Compound, Symmetry, Method, Remark, Result
Fe₅Ti, "F-43m, no. 216", DFT (r2SCAN), -, highest magnetic moment on any atom 3.17 μ_B; μ_0M_s 1.77 T; magnitude of the spin polarization at the Fermi level 44 %; min(E_non-FM) − E_FM 201 meV per magnetic atom
BiLaCa₂O₆, "P2₁, no. 4", DFT (PBE), -, computed electronic band gap 2.21 eV
AlO(OH), I212121, DFT (PBE), -, computed E_g^dir 3.87 eV
cadmium manganite (CdMn₂O₄), "I4₁/a, no. 88", DFT (PBE), -, highest magnetic moment on any atom 3.11 μ_B; μ_0M_s 0.00 T; min(E_non-FM) − E_FM -40.6 meV per magnetic atom
InSc₂KTe₄, "R-3m, no. 166", HSEsol, -, enthalpy of formation -1.22 eV/atom
InScCs₂Se₄, "Fddd, no. 70", DFT (PBE), -, theoretical density 3.85 g/cc; ΔE vs. competing phases 10 meV per atom; E_coh 3.53 eV/atom
CsLuO2, P4/nmm, hybrid DFT (HSE06), -, computed E_g^dir 4.38 eV
Rb2KMnF6, I4/m, r2SCAN+U, the magnetic order is undecided, magnetic moment 0.40 Bohr magnetons per atom